Calculated properties

When the Si vacancy on Pd-terminated Fe2P-type Pd2Si(11-20) (ideal cut, lowest-energy termination) is calculated with DFT-r2SCAN (remark: not checked against measurements; its lowest form is Pd vacancy plus Pd on Si's site; the vibrations may not be converged with the k-points; a lower path may exist; this ideal face wouldn't be stable in equilibrium; the crystal distorts easily, so it may depend on the cell; may be far off, as the crystal is nearly unstable), the Vineyard attempt frequency (along [001]) is 84 THz.
We ran DFT-r2SCAN on Si_ad on Si-terminated PdSi(001) (MnP type) (ideal cut, lowest-energy termination) (remark: not checked against measurements; its lowest form is Si vacancy plus 2 × Si adatom; a lower path may exist; a lower form of the defect may exist; may depend on the cell's size; this ideal face wouldn't be stable in equilibrium; an unusually large prefactor, for which the harmonic approximation is untested) and found that its Vineyard attempt frequency (along [010]) is 2000 THz.